Computed values

monoclinic Cu$_{2}$Be$_{13}$Te$_{14}$ (space group Pm, #6), temperature: 300 by Boltzmann equation in r²SCAN -> minimum over directions of the lattice thermal conductivity κ$_{l}$ at 300 K from r2SCAN Boltzmann transport 3.83 W/m-K, ratio of largest to smallest principal lattice thermal conductivity at 300 K from the phonon Boltzmann equation at the r²SCAN level 2.84, r2SCAN Boltzmann-equation mean phonon linewidth relative to frequency at 300 K 1.40 %, proportion of κ$_{L}$ due to wave-like phonon tunnelling at 300 K (Boltzmann equation, r2SCAN) 5.00 %
triclinic Hf$_{2}$Ti$_{3}$GeO$_{12}$ (space group P-1, #2), temperature: 300 by Boltzmann equation in r²SCAN -> minimum over directions of the lattice thermal conductivity κ$_{l}$ at 300 K from r2SCAN Boltzmann transport 2.27 W/m-K, ratio of largest to smallest principal lattice thermal conductivity at 300 K from the phonon Boltzmann equation at the r²SCAN level 1.59, r2SCAN average phonon linewidth-to-frequency ratio at 300 K 2.5 %, proportion of κ$_{L}$ due to wave-like phonon tunnelling at 300 K (Boltzmann equation, r2SCAN) 28.00 %
cubic Eu$_{2}$FeH$_{6}$ (space group Fm-3m, #225) by Boltzmann equation in r²SCAN (remark: without scattering by spins) -> minimum over directions of the lattice thermal conductivity κ$_{l}$ at 300 K from r2SCAN Boltzmann transport 12.74 W/m-K, Tr(κ$_{L}$)/3 (r2SCAN, T = 300 K) 12.74 W/m-K